Mg3ZnO4 (P4/mmm); DFT-r2SCAN; B<sub>0</sub> 173 GPa
Nd2O2(CO3) (Cmcm); DFT-r2SCAN (remark: 4f moments left out); net magnetic moment μ 0.0 Bohr magnetons per atom